Calculated properties

formula & space group & method & volume per atom [A^3/atom] \\
\hline
Mg2Co3Sb & #166 & r²SCAN & 15.3 \\